DFT results

When Ti2VPtN (titanium vanadium platinum nitride) (space group No. 123) ((110) biaxial strain, ε = -0.5%) is calculated with r2SCAN, the strain perpendicular to the (110) plane is 0.378 %.

We ran r2SCAN on Sc5InN6 (scandium indium nitride) (space group No. 123) and found that its computed minimum direct band gap is 0.548 eV.